First-principles data

We ran DFT (LDA) on Ti6Al2PN [C2/m] (remark: doubtful: it includes the strain energy of another functional's geometry) and found that its excess enthalpy over a mechanical mixture of Cmcm Ti3AlN and Cmcm Ti3AlP is 19.14 meV/atom.